Calculated properties

Task: estimate the EAM (force field) result for the (10-10) facet of hcp Al (P63/mmc) (film 7.4 angstroms in thickness).
Answer: surface energy 0.89 J/m2
As measured, Al (Fm-3m) has a mean surface energy of 0.98 J/m² (crystal-vapor).